{"formula": "GaBNAs", "sg": "R3m", "xc": "PBEsol", "average volume per atom [Å³/atom]": 13}
{"formula": "lutetium aluminum oxide (LuAl3O6)", "sg": "R3", "xc": "PBEsol", "remark": "doubtful", "calculated band gap [eV]": 5.0}
{"formula": "perovskite RbMnF3", "sg": "Pm-3m", "xc": "PBE+U", "calculated band gap [eV]": 4.6}
{"formula": "Pd2Ni2AuIn5", "sg": "Pm", "case": "+1% biaxial strain in the (001) plane", "xc": "PBE", "remark": "doubtful", "mean density of states in a window of roughly ±0.2 eV centred on E_F [states/eV per atom]": 0.410}